Calculated properties

| Crystal | Space group | System | Method | Remark | Defect formation energy [eV] |
|---|---|---|---|---|---|
| rhombohedral Ni3Mn2Ge | R-3m, No. 166 | neutral nickel on the germanium site, supercell size: 24 atoms, reference: pure elements | r²SCAN+rVV10 | doubtful: it includes the strain energy of another functional's geometry | 1.12 |
| Mg6CdZnS8 | P4/mmm | neutral Cd-on-Mg antisite (site 1 of 3), 32-atom cell, from the pure elements | DFT-PBEsol | - | 1.99 |
| monoclinic Ga6P3As2Sb | Pm, No. 6 | neutral fluorine interstitial, supercell size: 24 atoms, reference: pure elements | BEEF-vdW | doubtful: it includes the strain energy of another functional's geometry | -1.71 |
| monoclinic In5Co2Zr2Hf2 | P2/m, No. 10 | neutral cobalt on the indium site (next to 1 Co, 4 Hf, 5 In and 2 Zr), supercell size: 33 atoms, reference: pure elements | r²SCAN+rVV10 | doubtful: the cells may be in different spin or electronic states, so their differences needn't come from the stated change | 1.44 |
| monoclinic MnGeCl4 | C2/m, No. 12 | neutral hydrogen interstitial, supercell size: 36 atoms, reference: pure elements | hybrid DFT (HSE06) | doubtful: it includes the strain energy of another functional's geometry | 2.61 |
| Sc3In2Al3N8 | P2/m | neutral N interstitial, 32-atom cell, from the pure elements | r²SCAN+rVV10 | - | 3.67 |
| TiPtSi | Pnma | neutral Si-on-Pt antisite, 24-atom cell, from the pure elements | DFT-PBEsol | - | 2.07 |
| ZrFeZn4 | F-43m | neutral Zr vacancy, 24-atom cell, from the pure elements | TM | doubtful: the cell isn't fully relaxed | 2.65 |
| trigonal HgCd7S6Te2 | P3m1, No. 156 | neutral cadmium-site vacancy (site 4 of 7), supercell size: 48 atoms, reference: pure elements | DFT-PBEsol | - | 1.54 |
| monoclinic Zn6Au6Ca | C2/m, No. 12 | neutral zinc-site vacancy (site 2 of 2), supercell size: 26 atoms, reference: pure elements | hybrid DFT (HSE06) | doubtful: it includes the strain energy of another functional's geometry | 0.82 |
| Y3ScO6 | Cmc21 | neutral F interstitial, 40-atom cell, from the pure elements | DFT (r2SCAN) | - | -1.04 |
| tetragonal Al4Pt3IrSr2 | P-4m2, No. 115 | neutral interstitial iridium, supercell size: 30 atoms, reference: pure elements | hybrid DFT (HSE06) | doubtful: it includes the strain energy of another functional's geometry | 1.74 |
| tetragonal Al4CoRh2 | P4/mmm, No. 123 | neutral aluminum-site vacancy, supercell size: 28 atoms, reference: pure elements | DFT (r2SCAN) | - | 2.49 |
| hexagonal Al3Rh2Hf3 | P-62m, No. 189 | neutral hafnium on the rhodium site, supercell size: 24 atoms, reference: pure elements | DFT (LDA) | doubtful: it includes the strain energy of another functional's geometry | 3.31 |
| monoclinic BiLi2SbTe4 | P2/m, No. 10 | neutral fluorine interstitial, supercell size: 32 atoms, reference: pure elements | r²SCAN+D3(BJ)-ATM | doubtful: it includes the strain energy of another functional's geometry | -2.46 |
| tetragonal sodium zinc antimonide | P4/nmm, No. 129 | neutral sodium-site vacancy, biaxially strained by -1.5% in the (001) plane, supercell of 24 atoms, pure-element chemical potentials | PET-OMAD-S (machine-learned potential) | - | 1.15 |
| trigonal KCsSeF6 | P312, No. 149 | neutral interstitial cesium, supercell size: 27 atoms, reference: pure elements | DFT (r2SCAN) | doubtful | -0.52 |
| AlB2-type Zn2Sc | - | neutral zinc-site vacancy, 36-atom supercell, Sc-rich conditions | MACE-MPA-0 (machine-learned potential) | - | 1.05 |
| rhombohedral Zn6MgSe5Te2 | R3m, No. 160 | neutral tellurium-site vacancy (next to 4 Zn), supercell size: 42 atoms, reference: pure elements | BEEF-vdW | doubtful: it includes the strain energy of another functional's geometry | 1.92 |
| rhombohedral MoNb3S7Se | R3m, No. 160 | neutral sulfur-site vacancy (site 7 of 7), supercell size: 36 atoms, reference: pure elements | GAM | doubtful: it includes the strain energy of another functional's geometry | 1.35 |
| cubic BiCu6O8 | Fm-3m, No. 225 | neutral interstitial bismuth, supercell size: 30 atoms, reference: pure elements | OFR2 | doubtful: it includes the strain energy of another functional's geometry | 1.08 |
| monoclinic TaZr2HfSe8 | P2/m, No. 10 | neutral selenium-site vacancy (next to 2 Hf and 1 Zr), supercell size: 24 atoms, reference: pure elements | r²SCAN+D3(BJ) | - | 4.08 |
| tetragonal ScSi2TaO8 | I-4, No. 82 | neutral oxygen-site vacancy (site 2 of 2), supercell size: 24 atoms, reference: pure elements | hybrid DFT (HSE06) | doubtful: it includes the strain energy of another functional's geometry | 5.66 |
| cubic PtCoFe14 | Pm-3m, No. 221 | neutral iron-site vacancy (site 2 of 3), supercell size: 32 atoms, reference: pure elements | DFT-PBEsol | - | 2.26 |